Simulation summary

formula  space group  case  functional  remark  result
cubic Hf₃NbS₈  No. 221  at a pressure of 4.5 GPa  PBEsol  doubtful: the average over energy may be far from the value at the Fermi level itself, and can even change the other way  electronic density of states near the Fermi level (within about 0.4 eV) 0.489 states/eV per atom
orthorhombic LiAlTaP₃  No. 40  -  PBEsol  -  cell length a 5.019 Å; b 7.125 Å; unit-cell edge length c 12.96 Å; ρ_calc 4.411 g/cm3; average distance from each atom to its closest neighbor 2.386 Å